DFT results

At the r2SCAN level, Ca3MoO6 in R-3 shows an electrons per atom (filled shells, Mo 4d) of 3.3, a band centre from the valence band top (filled shells, Mo 4d) of -3.81 eV, an electrons per atom (filled shells, O 2p) of 5.1 and a band centre from the valence band top (filled shells, O 2p) of -1.63 eV. At the r2SCAN+rVV10 level, Sr₅Cd₂Sb₅F in Cmcm shows an electrons per atom (filled shells, F 2p) of 5.8 and a band centre from the Fermi level (filled shells, F 2p) of -6.37 eV. According to r2SCAN, LaMgPt₄Ga₂ in R-3m has an electrons per atom (filled shells, La 5d) of 2.0, a band centre from the Fermi level (filled shells, La 5d) of -2.43 eV, an electrons per atom (filled shells, La 4f) of 0.2, a band centre from the Fermi level (filled shells, La 4f) of -1.89 eV, an electrons per atom (filled shells, Pt 5d) of 9.1 and a band centre from the Fermi level (filled shells, Pt 5d) of -3.48 eV. According to r2SCAN, PdCuZnGa in F-43m has an electrons per atom (filled shells, Ga 4s) of 1.3, a band centre from the Fermi level (filled shells, Ga 4s) of -7.45 eV, an electrons per atom (filled shells, Ga 4p) of 2.9 and a band centre from the Fermi level (filled shells, Ga 4p) of -3.88 eV.